| Crystal | Symmetry | System | Functional | Electron affinity [eV] |
|---|---|---|---|---|
| ordered W₀.₇₅Mo₀.₂₅STe | Cm, no. 8 | two-dimensional crystal, thickness 1 layer | SOGGA | 3.71 |
| LuScS2Br2 | - | neutral Lu-on-Sc antisite in a sheet, 36-atom cell | hybrid DFT (HSE06) | 3.98 |